Calculated properties

* perovskite potassium cobalt fluoride in Pm$\bar{3}$m: r2SCAN linear response molecular-field Néel point from a linear-response calculation 293 K
* CaSbO$_{2}$Cl in Pbcm: DFT (r2SCAN) D$_{calc}$ 4.41 g cm⁻³, cohesive energy (E$_{coh}$) 4.60 eV/atom
* 6R-lead(II) iodide in R$\bar{3}$m: DFT (PBE) calculated direct gap E$_{g}$^dir 2.57 eV [expt.: PbI2 (P-3m1): band gap = 2.6 eV (300 K)]
* CsCuF$_{4}$ in P4/mmm: hybrid DFT (HSE06) average volume per atom 16.1 Å3/atom
* O3N2H6S4 in P1: r2SCAN+D4 calculated energy band gap 3.31 eV
* K2SbF5 in Cmcm: DFT (PBE) enthalpy of formation -2.62 eV/atom
* Ba2MgReO6 in Fm-3m: DFT (r2SCAN) largest atomic magnetic moment 0.47 μB, magnitude of the spin polarisation P at the Fermi energy 100 %
* Li$_{8}$SiO$_{6}$ (octalithium silicate) in P6$_{3}$cm: DFT (r2SCAN) D$_{calc}$ 2.24 g cm⁻³, energy relative to competing phases -5 meV atom⁻¹, cohesive energy (E$_{coh}$) 4.62 eV/atom
* Cs$_{2}$TlGaH$_{6}$ in Fm$\bar{3}$m: DFT (r2SCAN) enthalpy of formation -0.10 eV/atom
* BaPbCu$_{2}$O$_{4}$ in I4mm: DFT (r2SCAN) current spin polarization along the optimal direction 29 %, maximal altermagnetic spin-splitting energy 0.31 eV, average AM spin splitting 0.076 eV, stabilization energy of the best altermagnetic state over the best non-altermagnetic state 0.4 meV per magnetic atom
* MnSbF8 in C2, bands: r2scan: DFT (r2SCAN) W (frontier d-orbital bandwidth) 2.03 eV, magnitude of the largest tight-binding hopping matrix element of the frontier d bands 0.124 eV, variation in orbital energy among the frontier d orbitals 1.72 eV
* Zn$_{3}$VSiN$_{5}$ in P2$_{1}$: hybrid DFT (HSE06) calculated direct gap E$_{g}$^dir 3.15 eV